First-principles data

HSE06 (partly with r2SCAN force constants) + T-matrix and Boltzmann transport run on B3 AlAs, C-on-Al substitution, -1 charge state, 1 × 10²⁰ defects per cm³, excluding phonon scattering by free carriers (remark: the same calculation in r2SCAN missed its lab check on dopants that give free carriers; the defect's scattering is probably a little low; from a small supercell, whose images affect the defect strongly; the force constants are rough) finished: κL (300 K, defect IFC perturbation only) = 41.3 W/(m·K)
HSE06 (partly with r2SCAN force constants) + T-matrix and Boltzmann transport run on bixbyite In2O3 (space group Ia-3), Cu-on-In substitution, In(S6) site, q = +2, without phonon-carrier scattering, n_def = 1e20 cm⁻³ (remark: the same calculation in r2SCAN missed its lab check on dopants that give free carriers; the defect's scattering is probably a little low) finished: lattice contribution to thermal conductivity at 300 K including boundary scattering with Lb = 20 nm = 3.50 W/(m·K), lattice contribution to thermal conductivity at 300 K including boundary scattering with Lb = 100 nm = 5.68 W/(m·K), lattice contribution to thermal conductivity at 300 K including boundary scattering with Lb = 1000 nm = 9.38 W/(m·K)
PBEsol (partly with r2SCAN force constants) + T-matrix and Boltzmann transport run on ZB GaAs, Re-on-Ga substitution, neutral, defect concentration 1 × 10²⁰ cm⁻³ (remark: the same calculation in r2SCAN missed its lab check; from a small supercell, whose images affect the defect strongly) finished: lattice contribution to thermal conductivity at 300 K including boundary scattering with Lb = 20 nm = 5.15 W/(m·K), lattice contribution to thermal conductivity at 300 K including boundary scattering with Lb = 100 nm = 9.97 W/(m·K), lattice contribution to thermal conductivity at 300 K including boundary scattering with Lb = 1000 nm = 16.9 W/(m·K)
r2SCAN + T-matrix and Boltzmann transport run on zinc-blende InAs (space group F-43m), interstitial H, charge +1, no free-carrier scattering, 1e20 defects/cm³ (remark: this method missed its lab check on dopants that give free carriers; the defect's scattering is probably a little low; the host's gap nearly or wholly closes in this functional; rough, as an atom is too loosely held to be harmonic) finished: lattice thermal conductivity κL at 300 K with the defect modeled as a massless force-constant perturbation = 12.4 W/(m·K)
PBEsol (partly with r2SCAN force constants) + T-matrix and Boltzmann transport run on 4H-SiC, I-on-C substitution, 4H phase, defect on the C h site, charge state +3, without free-carrier scattering, orientationally averaged (remark: the same calculation in r2SCAN missed its lab check on dopants that give free carriers; the defect's scattering is probably a little low; rough, as it's largely extrapolated to long waves; from a small supercell, whose images affect the defect strongly) finished: lattice thermal conductivity (LTC) with 1 × 10^21 defects/cm^3 at T = 300 K = 40.9 W/(m·K)
HSE06 (partly with r2SCAN force constants) + T-matrix and Boltzmann transport run on C (space group Fd-3m), I on C's site, charge +1, no free-carrier scattering, 1e20 defects/cm³ (remark: the same calculation in r2SCAN missed its lab check on dopants that give free carriers; from a small supercell, whose images affect the defect strongly; the force constants are rough) finished: lattice contribution to thermal conductivity at 300 K including boundary scattering with Lb = 20 nm = 58.2 W/(m·K), lattice contribution to thermal conductivity at 300 K including boundary scattering with Lb = 100 nm = 138 W/(m·K), lattice contribution to thermal conductivity at 300 K including boundary scattering with Lb = 1000 nm = 219 W/(m·K)
r2SCAN + T-matrix and Boltzmann transport run on wurtzite AlN (space group P63mc), P-on-Al substitution, isotropic average, with 1e20 neutral defects per cm³ (remark: this method missed its lab check) finished: lattice thermal conductivity κL at 300 K in the mass-only approximation for defect scattering = 339 W/(m·K), κL (300 K, defect IFC perturbation only) = 142 W/(m·K)
r2SCAN + T-matrix and Boltzmann transport run on wurtzite GaN (space group P63mc), Si on N's site, charge -1, no free-carrier scattering, 1e20 defects/cm³ (remark: this method missed its lab check on dopants that give free carriers; the defect's scattering is probably a little low; the change in the bonds probably reaches beyond the atoms calculated) finished: lattice thermal conductivity perpendicular to the c axis at 300 K = 129 W/(m·K), lattice thermal conductivity along the c axis at 300 K = 132 W/(m·K)
HSE06 (partly with r2SCAN force constants) + T-matrix and Boltzmann transport run on ZnInGaO4 (space group R3m), Fe on In's site, ordered model, neutral, 5 unpaired electrons, averaged over directions (remark: the same calculation in r2SCAN missed its lab check; leaves out scattering by the defect's spin or reorientation; the real, disordered material conducts heat much less well) finished: κph (T = 300 K, n_def = 1 × 10¹⁷ cm⁻³) = 25.4 W/(m·K), phonon thermal conductivity at 300 K and a defect density of 1 × 10¹⁸ cm⁻³ = 25.4 W/(m·K), phonon thermal conductivity at 300 K and a defect density of 1 × 10¹⁹ cm⁻³ = 25.2 W/(m·K), 300 K lattice thermal conductivity at a defect density of 1E20 cm-3 = 24.1 W/(m·K), lattice thermal conductivity (LTC) with 1 × 10^21 defects/cm^3 at T = 300 K = 18.7 W/(m·K)
HSE06 (partly with r2SCAN force constants) + T-matrix and Boltzmann transport run on α-Ga2O3 (space group R-3c), N-on-O substitution, -1 charge state, 1 × 10²⁰ defects per cm³, excluding phonon scattering by free carriers (remark: the same calculation in r2SCAN missed its lab check on dopants that give free carriers; the defect's scattering is probably a little low) finished: lattice thermal conductivity perpendicular to the c axis at 300 K = 13.9 W/(m·K), lattice thermal conductivity along the c axis at 300 K = 15.3 W/(m·K)
PBEsol (partly with r2SCAN force constants) + T-matrix and Boltzmann transport run on BN (space group F-43m), Sb on B's site, charge +2, no free-carrier scattering, 1e20 defects/cm³ (remark: the same calculation in r2SCAN missed its lab check on dopants that give free carriers; from a small supercell, whose images affect the defect strongly) finished: lattice thermal conductivity κL at 300 K in the mass-only approximation for defect scattering = 334 W/(m·K)
r2SCAN + T-matrix and Boltzmann transport run on cassiterite (SnO2), N-on-O substitution, -1 charge state, excluding phonon scattering by free carriers, isotropic average (remark: this method missed its lab check on dopants that give free carriers; the defect's scattering is probably a little low) finished: κph (T = 300 K, n_def = 1 × 10¹⁷ cm⁻³) = 47.1 W/(m·K), phonon thermal conductivity at 300 K and a defect density of 1 × 10¹⁸ cm⁻³ = 47.1 W/(m·K), phonon thermal conductivity at 300 K and a defect density of 1 × 10¹⁹ cm⁻³ = 46.8 W/(m·K), 300 K lattice thermal conductivity at a defect density of 1E20 cm-3 = 44.6 W/(m·K), lattice thermal conductivity (LTC) with 1 × 10^21 defects/cm^3 at T = 300 K = 33.5 W/(m·K)
PBEsol (partly with r2SCAN force constants) + T-matrix and Boltzmann transport run on beta-Si3N4 (space group P63/m), C on N's site, 2c (on the threefold axis) N site, charge -1, no free-carrier scattering, 1e20 defects/cm³, averaged over directions (remark: the same calculation in r2SCAN missed its lab check on dopants that give free carriers; the change in the bonds probably reaches beyond the atoms calculated; this method makes the pure crystal's conductivity far too high) finished: lattice thermal conductivity κL at 300 K in the mass-only approximation for defect scattering = 162 W/(m·K)
r2SCAN + T-matrix and Boltzmann transport run on rocksalt MgO, Ag-on-Mg substitution, -1 charge state, 1 × 10²⁰ defects per cm³, excluding phonon scattering by free carriers (remark: this method missed its lab check on dopants that give free carriers; the defect's scattering is probably a little low) finished: lattice contribution to thermal conductivity at 300 K including boundary scattering with Lb = 20 nm = 16.7 W/(m·K), lattice contribution to thermal conductivity at 300 K including boundary scattering with Lb = 100 nm = 25.5 W/(m·K), lattice contribution to thermal conductivity at 300 K including boundary scattering with Lb = 1000 nm = 32.7 W/(m·K)
HSE06 (partly with r2SCAN force constants) + T-matrix and Boltzmann transport run on cubic BAs (space group F-43m), H at an interstitial site, -1 charge state, excluding phonon scattering by free carriers (remark: the same calculation in r2SCAN missed its lab check on dopants that give free carriers; from a small supercell, whose images affect the defect strongly) finished: κph (T = 300 K, n_def = 1 × 10¹⁷ cm⁻³) = 1600 W/(m·K), phonon thermal conductivity at 300 K and a defect density of 1 × 10¹⁸ cm⁻³ = 1420 W/(m·K), phonon thermal conductivity at 300 K and a defect density of 1 × 10¹⁹ cm⁻³ = 725 W/(m·K), 300 K lattice thermal conductivity at a defect density of 1E20 cm-3 = 205 W/(m·K), lattice thermal conductivity (LTC) with 1 × 10^21 defects/cm^3 at T = 300 K = 75.1 W/(m·K)
PBEsol (partly with r2SCAN force constants) + T-matrix and Boltzmann transport run on monoclinic HfO2 (space group P21/c), Sn-on-Hf substitution, neutral, 1e20 defects/cm³, axes a < b < c (remark: the same calculation in r2SCAN missed its lab check; the host's anharmonic force constants fit less well than usual) finished: κL along a at 300 K = 12.4 W/(m·K), κL along b at 300 K = 14.3 W/(m·K), lattice thermal conductivity κL along c* at 300 K = 10.8 W/(m·K)